Computed values

When an N atom (in C7H14HfN3; bonded to H, N and Hf; accepting an H bond from N) of the adsorbed product of the step N-Hf(C5H5)(NMe2)2* + N2H4 → N-Hf(C5H5)(NMe2)(NHNH2)* + HNMe2 (earlier: HfCp(NMe2)3 binds at N-H and loses NMe2 as HNMe2) on β-Si3N4(0001) surface with 6.0 NH2 and 6.0 NH groups per nm² (areal coverage of 0.67 per square nanometer) is calculated with r²SCAN ΔSCF on r²SCAN+rVV10 geometries (remark: its lab check passed, but had no case like this; the product may have lower forms), the core-level N 1s binding energy (from the vacuum level of the adsorbate-free surface, calibrated to one measured line) is 402.82 eV, the core-level N 1s binding-energy shift (relative to the substrate's own line) is 2.40 eV, the initial-state part of the N 1s shift (relative to the substrate's own line) is 1.75 eV and the final-state (screening) part of the N 1s shift (relative to the substrate's own line) is 0.65 eV.
We ran HSE06 ΔSCF on r²SCAN+rVV10 geometries on a surface N atom (bonded to 3 H and Al; donating 2 H bonds to N, donating an H bond to O; 0.1 Å below the adsorbate-free surface's top heavy atom) beside reacted hexafluoroacetylacetone (enol) (split into C5HF6O2 (with no bond to the surface) and H (on N)) on (0001) face of AlN with three quarters of its outermost aluminum atoms bound to NH2 and the remainder to NH3 (areal coverage of 1.00 per square nanometer) (remark: its lab check passed, but had no case like this; the slab has an unscreened polarization field; the slab's own field lowers the top's lines by roughly 0.55 eV against the substrate's; other products may be lower) and found that its core-level N 1s binding energy (from the vacuum level of the adsorbate-free surface, calibrated to one measured line) is 403.08 eV and its core-level N 1s binding-energy shift (relative to the substrate's own line) is 2.32 eV.
When an N atom (in C8H27MoN4; bonded to 2 C and Mo) of reacted Mo(NMe2)4 (turned into C8H27MoN4 (with H3 from the slab, on O)) on O-terminated TiN(111) (1 ML of O on the sites of the next N layer, with H on one third of the O atoms) (areal coverage of 1.08 per square nanometer) is calculated with r²SCAN ΔSCF on r²SCAN+rVV10 geometries (remark: its lab check passed, but had no case like this; an idealized termination; other products may be lower; the hole is probably overscreened in this small cell; a charge-transfer final state, so the main line may lie higher), the core-level N 1s binding energy (from the Fermi level, calibrated to one measured line) is 398.72 eV, the core-level N 1s binding-energy shift (relative to the substrate's own line) is 1.50 eV and the final-state (screening) part of the N 1s shift (relative to the substrate's own line) is 0.80 eV.
When bare θ-TaN(0001), ending in Ta is calculated with PBEsol ΔSCF on r²SCAN+rVV10 geometries (remark: its lab check passed, but had no case like this), the core-level N 1s binding energy (interior line, in the bulk, from the Fermi level, calibrated to one measured line) is 398.23 eV.
When an N atom (in C3H10N, which has no bond to the surface; bonded to 2 H and 2 C; donating 2 H bonds to O) of reacted HNEtMe (turned into C3H10N (with H from the slab, with no bond to the surface)) on α-SiO2(0001) (quartz) with 9.7 geminal Si–OH groups per nm² (areal coverage of 0.70 per square nanometer) is calculated with PBEsol ΔSCF on r²SCAN+rVV10 geometries (remark: its lab check passed, but had no case like this; other products may be lower), the core-level N 1s binding energy (from the vacuum level of the adsorbate-free surface, calibrated to one measured line) is 406.69 eV.
We ran r²SCAN ΔSCF on r²SCAN+rVV10 geometries on an N atom (in C6H18N3Sn; bonded to 2 C and Sn) of reacted Sn(NMe2)4 (split into C6H18N3Sn (on Si) and C2H6N (on Si)) on bare Si(100), with buckled dimers (p(2×2)) (coverage 0.85 per nm²) (remark: its lab check passed, but had no case like this; other products may be lower) and found that its core-level N 1s binding energy (from the vacuum level of the adsorbate-free surface, calibrated to one measured line) is 403.13 eV.
We ran PBEsol ΔSCF on r²SCAN geometries on an N atom (bonded to 6 Ti at 2.12 to 2.16 Å; 3.6 Å into the electrode from the electrode's outer plane) in a stack of amorphous HfO2 between TiN(111) electrodes with 5.2 more O per nm² (remark: atoms' shifts narrowly missed their lab check; one small model of the interface; the stack has a lower, rebuilt form) and found that its core-level N 1s binding energy (from the Fermi level, calibrated to one measured line) is 397.32 eV, its core-level N 1s binding-energy shift (relative to the mean line inside the electrode) is 0.00 eV, its initial-state part of the N 1s shift (relative to the mean line inside the electrode) is 0.00 eV and its final-state (screening) part of the N 1s shift (relative to the mean line inside the electrode) is 0.00 eV.
When an N atom (bonded to 2 C and Hf, and to Mo of the surface; one of 2 alike) of intact adsorbed HfCp(NMe2)3 on 0.5 ML O(3-fold hollow)/Mo(110)-(2×1) (areal coverage of 0.89 per square nanometer) is calculated with r²SCAN ΔSCF on r²SCAN+rVV10 geometries (remark: its lab check passed, but had no case like this; at best metastable, as a reacted form is lower), the core-level N 1s binding energy (from the Fermi level, calibrated to one measured line) is 398.12 eV.
We ran PBEsol ΔSCF on r²SCAN+rVV10 geometries on an N atom (bonded to 2 C, and to Hf of the surface) of intact adsorbed pyridine on hydroxylated monoclinic HfO2(-111), with 2.3 terminal OH and 2.3 bridging OH per nm² (coverage 0.76 per nm²) (remark: its lab check passed, but had no case like this) and found that its core-level N 1s binding energy (from the vacuum level of the adsorbate-free surface, calibrated to one measured line) is 405.18 eV.
When an N atom (bonded to O, and to Si and Ni of the surface) of intact adsorbed NO on NiSi(010) (clean surface, Pnma indexing, b = shortest axis) (areal coverage of 0.89 per square nanometer) is calculated with RPBE ΔSCF on r²SCAN+rVV10 geometries (remark: its lab check passed, but had no case like this; the thin slab distorts; the surface is metastable, as it has a lower form; at best metastable, as a reacted form is lower), the core-level N 1s binding energy (from the Fermi level, calibrated to one measured line) is 397.95 eV.
When an N atom (bonded to H and 2 Si, and to W of the surface) of intact adsorbed SiMe3(NHSiMe3) on clean (110) surface of tungsten (areal coverage of 0.88 per square nanometer) is calculated with RPBE ΔSCF on r²SCAN+rVV10 geometries (remark: its lab check passed, but had no case like this; at best metastable, as a reacted form is lower), the core-level N 1s binding energy (from the Fermi level, calibrated to one measured line) is 398.49 eV.
When an N atom (bonded to 2 C and Zr, and to Ru of the surface; one of 3 alike) of intact adsorbed ZrCp(NMe2)3 on clean (0001) surface of ruthenium (areal coverage of 0.99 per square nanometer) is calculated with RPBE ΔSCF on r²SCAN+rVV10 geometries (remark: its lab check passed, but had no case like this), the core-level N 1s binding energy (from the Fermi level, calibrated to one measured line) is 398.87 eV.
When an N atom (in H8NSi3; bonded to 3 Si, and to Zn of the surface) of reacted trisilylamine (split into H8NSi3 (on O and Zn) and H (on Ga)) on clean a-InGaZnO4 slab (areal coverage of 0.86 per square nanometer) is calculated with PBEsol ΔSCF on r²SCAN+rVV10 geometries (remark: its lab check passed, but had no case like this; one small patch, and a learned potential made the glass; other products may be lower), the core-level N 1s binding energy (from the vacuum level of the adsorbate-free surface, calibrated to one measured line) is 404.64 eV.
When an N atom (bonded to 2 C and As; one of 3 alike) of gaseous tris(dimethylamino)arsine (As(NMe2)3) (molecule in isolation) is calculated with RPBE ΔSCF on r²SCAN+rVV10 geometries (remark: its lab check passed, but lacked some of these elements), the core-level N 1s binding energy (from the vacuum level, calibrated to one measured line) is 403.55 eV and the core-level N 1s binding-energy shift (relative to N bonded to 3 H in gaseous NH3) is -1.97 eV.
We ran HSE06 ΔSCF on r²SCAN+rVV10 geometries on an N atom (bonded to 3 C) of gaseous bis(1-dimethylamino-2-methyl-2-propoxo)germanium (Ge(dmamp)2) (molecule in isolation) and found that its core-level N 1s binding energy (from the vacuum level, calibrated to one measured line) is 404.63 eV and its core-level N 1s binding-energy shift (relative to N bonded to 3 H in gaseous NH3) is -0.89 eV.
When an N atom (in C9H24N3Zr; bonded to 2 C and Zr, and to Zr of the surface; one of 2 alike) of the adsorbed product of the step O-H* + Zr(NEtMe)4 → O-Zr(NEtMe)3* + HNEtMe on hydroxylated m-ZrO2(-111) slab with 4.5 bridge-bonded OH per nm² of surface (areal coverage of 0.75 per square nanometer) is calculated with HSE06 ΔSCF on r²SCAN+rVV10 geometries (remark: its lab check passed, but had no case like this; the product may have lower forms), the core-level N 1s binding energy (from the vacuum level of the adsorbate-free surface, calibrated to one measured line) is 402.55 eV.